rhombohedral Al4C3, +2% uniaxial strain along [0001] by PET-OMAD-S (machine-learned potential) -> elastic strain energy 4.652 meV per atom, uniaxial stress (+ tensile, − compressive) 6.358 GPa
VSnSe4, atomically thin sheet, -0.8% biaxial strain in its plane by PBEsol -> elastic strain energy 0.090 meV per atom, mean in-plane stress (σxx + σyy)/2 (negative in compression) -0.446 N/m